Simulation summary

According to LAK on r2SCAN geometries, a Zn atom (bonded to 4 O; 3.59 Å from the defect) at interstitial H (charge -1; as H on metal; nearest metals Ga at 1.6 Å, In at 1.9 Å, Zn at 2.7 Å, Zn at 3.0 Å and Ga at 3.2 Å) in amorphous oxide with a metal composition of In:Ga:Zn = 2:1:3 (remark: such values missed their lab check; a learned potential made the glass; usually not the lowest form at this charge) has a C_Q(⁶⁷Zn) of 16.7 MHz. At the RPBE ΔSCF on r2SCAN+rVV10 geometries level, a Si atom (in C8H20N2Si; bonded to H and 2 N, and to 2 Mo of the surface) of reacted SiH2(NEt2)2 (split into C8H21N2Si (on Mo) and H (on Mo)) on clean Mo(110) surface (coverage = 0.65/nm2) (remark: not checked against measurements; other products may be lower) shows a core-level Si 2p3/2 binding-energy shift (relative to Si bonded to 2 H and 2 N in gaseous SiH2(NEt2)2, after adding the adsorbate-free surface's work function) of -1.00 eV. According to ωB97X-D3(BJ), gaseous Ti(NH2)CpCl2 has a permanent dipole moment of 4.64 D. At the transition-state theory on HSE06-D3(BJ)//r2SCAN+rVV10 level, the reaction O-H* + AlH3(NEtMe2) → O-AlH2(NEtMe2)* + H2 (first ligand exchange) on hydroxylated α-cristobalite SiO₂(101) (single silanols, 4.9 OH/nm²) (1.63 nm² supercell) (remark: r2SCAN+rVV10 missed its lab check on barriers) shows a log10 k for the surface reaction of the adsorbed reactant (k in s⁻¹, 100 °C) of 5.6, a log10 k for the surface reaction of the adsorbed reactant (k in s⁻¹, 200 °C) of 6.9, a log10 k for the surface reaction of the adsorbed reactant (k in s⁻¹, 300 °C) of 7.8 and a log10 k for the surface reaction of the adsorbed reactant (k in s⁻¹, 400 °C) of 8.5. At the DD-r2SCAN level, osmium on the zinc site (OsZn) in zincite (zinc(II) oxide) (spin-polarized, total moment 2 μB at charge state +2 and 3 μB at charge state +1, not the lowest-energy structure but a metastable one at charge state +2) (remark: a lower electronic state was found; the spin is unsure; from an extrapolated curve; such values missed their lab check) shows a structural relaxation energy of the q = +1 state from the atomic positions of the q = +2 state of 1.34 eV and an electron–phonon coupling strength (Huang–Rhys factor) in charge state +1, from the geometry of charge state +2 of 53. According to r2SCAN meta-GGA, Co substituting for Si at the coincidence interface of tetragonal MoSi2(110) with Ti-terminated TiN(111) (substituting on the most open Si site, one solute atom per 0.71 nm², matched at 4:9 surface cells, rotated by 0.1°, TiN strained by 0.9% and 0.6%) (remark: not checked against measurements; an idealized interface, with no sites tried inside the TiN) has an impurity segregation energy with respect to a substitutional lattice site in bulk MoSi₂ (negative if bound) of -0.92 eV. According to LAK on r2SCAN geometries, an In atom (bonded to 4 O; 3.08 Å from the defect) at an O vacancy (charge 0; the missing O was bonded to 2 In and 1 Ga; nearest metals In at 1.6 Å, Ga at 1.7 Å, In at 2.2 Å, In at 3.1 Å and Zn at 3.5 Å) in amorphous oxide with a metal composition of In:Ga:Zn = 3:1:1 (remark: such values missed their lab check, which had only other elements; a learned potential made the glass) has a nuclear quadrupole interaction constant C_Q(¹¹⁵In) of 200 MHz. At the r2SCAN meta-GGA level, hydrogen diffusing interstitially in NiSi₂ (nickel disilicide) (Fm-3m) (at the highest-energy saddle point for 3D diffusion, H coordinated by 2 Si and 2 Ni) shows a shortest hydrogen-silicon distance of 1.63 angstrom, a shortest hydrogen-nickel distance of 1.86 angstrom, a separation of the hydrogen atom from the closest ideal H-neighboring silicon lattice site of 1.35 angstrom and a jump length λ of the hydrogen atom of 0.69 angstrom. At the r2SCAN+rVV10//rev-vdW-DF2 level, the reaction TiCpCl3(g) + 7 SiH3Cl(g) → TiSi2(s) + CpH(g) + 5 SiCl2(g) + 10 H2(g) (remark: this method missed its lab check, putting depositions too far uphill) shows an electronic energy of reaction of 9.12 eV, a Gibbs reaction energy at 200 °C, all gases at 1 bar each of 3.87 eV, a Gibbs reaction energy at 300 °C, all gases at 1 bar each of 2.89 eV and a Gibbs reaction energy at 400 °C, all gases at 1 bar each of 1.91 eV. At the r2SCAN+rVV10//rev-vdW-DF2 level, HfNF* → HfN* + F* on the Hf/N-terminated HfN(100) surface (remark: the same calculation in rev-vdW-DF2 missed its lab check) shows an intrinsic activation energy of the surface step, from the adsorbed reactant of 1.20 eV. At the RPBE//rev-vdW-DF2 level, the reaction chd* → cyclo[CH₂CHCHCHCHCH]* + H* on Ru(0001) precovered with 11.8 F per nm² (1.02 nm² cell, chd: 1,3-cyclohexadiene) (remark: includes a transfer of charge that depends on the cell, and is probably overstated; the barrier may be too low, as DFT didn't follow the whole path) shows an intrinsic activation energy of the surface step, from the adsorbed reactant of 1.32 eV. According to r2SCAN meta-GGA, H_i close to the Si(111)–Si₃N₄ boundary (on the a-Si₃N₄ side, 5.4 Å from interface 1, bonds: 1 N at charge +1, 1 Si at charge -1) (remark: one site in one model; its depth differs with its charge; the same calculation in HSE06 missed its lab check) has a (+1/-1) charge transition level above the Si VBM of 0.64 eV.